DFT results

We ran DFT-PBEsol on TaMo in Pm-3m (on the lattice of WMo) and found that its mean density of states in a window of roughly ±0.2 eV centred on E_F is 0.521 states/eV per atom and its average Fermi velocity is 8.958 10⁵ m/s.

We ran DFT-PBE on LaPb3 in No. 221 and found that its mean density of states in a window of roughly ±0.2 eV centred on E_F is 0.641 states/eV per atom, its modulus of rigidity (Hill average) is 17.28 GPa, its polycrystalline Young's modulus (Hill) is 46.13 GPa, its C11 is 60.49 GPa, its C12 is 39.45 GPa and its C44 is 24.12 GPa.

When CuPTe2 in R-3m is calculated with WC, the mean density of states in a window of roughly ±0.2 eV centred on E_F is 0.351 states/eV per atom.

We ran DFT-PBE on ordered Zr0.8Ti0.2N in No. 166 and found that its mean density of states in a window of roughly ±0.2 eV centred on E_F is 0.348 states/eV per atom.